Simulation summary

[r²SCAN] VAl (Pmma, no. 51): density of states at the Fermi level = 0.61 per eV per atom
[r²SCAN] ZrTiCo2 (Fm-3m, no. 225): density of states at the Fermi level = 0.54 per eV per atom
[r2SCAN+U] Sr4LaTi5O15 (C2/m, no. 12): density of states at the Fermi level = 0.15 per eV per atom
[r²SCAN] Y6Mg23As (Fm-3m, no. 225): density of states at the Fermi level = 0.56 per eV per atom
[r2SCAN+rVV10] Y2Sb (I4/mmm, no. 139): density of states at the Fermi level = 0.83 per eV per atom
[r²SCAN] Sc4IrZnGa2 (R-3m, no. 166): density of states at the Fermi level = 0.42 per eV per atom
[r²SCAN] Sr2PdInO6 (P2_1/c, no. 14): density of states at the Fermi level = 0.54 per eV per atom
[r²SCAN] La2Rh3AuGe4 (P-4m2, no. 115): density of states at the Fermi level = 0.60 per eV per atom
[r²SCAN] Sr4PtN (C2/c, no. 15): density of states at the Fermi level = 0.48 per eV per atom
[r²SCAN] Ca3IrCu2 (Pnma, no. 62): density of states at the Fermi level = 0.64 per eV per atom
[r²SCAN] La2Cu3InGe4 (P-4m2, no. 115): density of states at the Fermi level = 0.16 per eV per atom
[r²SCAN] Hf5Sb9 (P4/n, no. 85): density of states at the Fermi level = 0.36 per eV per atom